Simulation summary

crystal & system & functional & remark & Q$_{Bader}$ (mean) of added H bound to 1 C [e] & r(H-C), average bond length for added H atoms bonded to 1 C [angstrom] \\
\hline
clean 4H-SiC(11$\bar{2}$0) after uptake of 11.2 HCl/nm² & 1.07 nm² cell & r2SCAN+rVV10 & a rebuilt layer, which a real surface needn't reach & 0.06 & 1.090 \\